Simulation summary

crystal & space group & system & functional & remark & result \\
\hline
BaAg5Zn2 & Immm & (100) surface, 10.4 Å film & r²SCAN+rVV10 & - & density of states within about 0.2 eV of the Fermi level 0.393 states/eV per atom \\
CaAu2In & #194 & - & DFT-PBEsol & - & density of states within about 0.2 eV of the Fermi level 0.385 states/eV per atom; shear modulus (Hill average) 31.83 GPa; Young's modulus (Hill average) 84.51 GPa; elastic constant C11 129.7 GPa; elastic constant C12 77.13 GPa; elastic constant C13 49.02 GPa \\
RuSn4 & #68 & - & MVS & - & density of states within about 0.2 eV of the Fermi level 0.524 states/eV per atom \\
La2Co2Ge2N & C2/m & - & DFT (LDA) & - & density of states within about 0.2 eV of the Fermi level 0.890 states/eV per atom \\
Mg5Ga4Al4(110) surface & #87 & 7.7-Å-thick slab & BEEF-vdW & doubtful & density of states within about 0.2 eV of the Fermi level 0.373 states/eV per atom \\
Zr2TiN & Immm & - & vdW-DF-C09 & - & density of states within about 0.2 eV of the Fermi level 0.789 states/eV per atom; mean Fermi velocity 2.849 10⁵ m/s \\
MoCuAl4(101) surface & #123 & 16.9-Å-thick slab & r²SCAN+SOC & - & density of states within about 0.2 eV of the Fermi level 0.549 states/eV per atom \\
Au2Ag8Zn & - & (001) film, about 12 Å thick (on the ordered crystal's own axes), with Cd for the outermost Ag & HSEsol & - & density of states within about 0.2 eV of the Fermi level 0.247 states/eV per atom \\